We ran optB88-vdW//rev-vdW-DF2 on the dissociation of adsorbed BH3 into adsorbed BH2 and H on Br-precovered Mo(110) (6.2 Br atoms per nm²) (slab cell with a surface area of 1.12 nm²) (remark: the same calculation in rev-vdW-DF2 missed its lab check on clean surfaces' barriers; any barrier to entering the layer is left out) and found that its energy of the activated complex relative to the reactant in the gas phase is -1.93 eV.
When the reaction 2 TiI4(g) + SiCl4(g) + 4 H2(g) → TiSi(s) + TiCl4(g) + 8 HI(g) is calculated with RPBE//rev-vdW-DF2 (remark: this method missed its lab check, putting depositions too far uphill), the electronic energy of reaction is 5.33 eV, the reaction free energy at 200 °C with each gas at 1 bar is 3.62 eV, the reaction free energy at 300 °C with each gas at 1 bar is 3.31 eV and the reaction free energy at 400 °C with each gas at 1 bar is 3.01 eV.